Computed values

Compound & Symmetry & System & Theory & Remark & Result \\
\hline
As1 Au2 Ba1 Ca1 P1 & C2/m & - & DFT-r2SCAN & - & average volume per atom 24 Å³/atom \\
Cd1 Li2 Se1 Si1 Te3 & Cm & - & r2SCAN+rVV10+SOC & - & m$_{e}$* 0.26 m_e \\
La1 P1 Pd1 & P-6m2 & - & DFT-PBEsol & without LO-TO splitting & highest optical phonon frequency at Γ 283 cm^-1 \\
Bi1 K3 Mg1 O6 Zn1 & C2 & - & MS1 & doubtful & directional harmonic mean hole mass ⟨1/m$_{h}$*⟩⁻¹ 2.051 m_e \\
tetragonal strontium acetylide & I4/mmm & -1.5% biaxial strain in the (001) plane & MACE-MPA-0+D3(BJ) (machine-learned potential) & - & energy difference ΔE with respect to the unstrained lattice 4.462 meV per atom; mean biaxial stress (tension positive) -2.686 GPa \\
Al1 H1 K1 P1 & P6$_{3}$mc & - & PET-OMat-S (machine-learned potential) & without LO-TO splitting & highest optical phonon frequency at Γ 1641 cm^-1 \\
Hg1 O1 Sb1 Se1 & C2 & - & TM & - & directional harmonic mean hole mass ⟨1/m$_{h}$*⟩⁻¹ 0.589 m_e \\
Sc2 Se2 Te1 & Immm & - & DFT (LDA) & - & Voigt–Reuss–Hill shear modulus 32.48 GPa; modulus of elasticity (Hill average) 79.85 GPa; ν$_{H}$ 0.229; v$_{L}$ (polycrystal) 4.292 km s⁻¹; polycrystalline transverse sound velocity 2.544 km s⁻¹ \\
PSI & P3m1 & - & PBEsol+D3(BJ) & - & theoretical band gap 1.2 eV \\
Ga2 Mn1 & P6/mmm & - & PBEsol+SOC & - & density of states N(E) averaged over approximately E$_{F}$ ± 0.4 eV 0.638 states/eV per atom; highest spin magnetic moment among all atomic sites 3.434 Bohr magnetons; maximum magnitude of the site-projected orbital moment 0.033 Bohr magnetons \\
Nb5Si & Cmmm & - & DFT-r2SCAN & - & density of states N(E) averaged over approximately E$_{F}$ ± 0.2 eV 0.745 states/eV per atom \\
Pb1 Sb1 Y2 Zr2 & Imma & - & DFT-r2SCAN & - & average volume per atom 26 Å³/atom \\